DFT results

## PbSbAsO6 (space group P312, #149)
LDA results
remark: doubtful: it includes the strain energy of another functional's geometry
ΔE_mix vs. P-31m PbSb2O6 and P-31m PbAs2O6: 12.98 meV/atom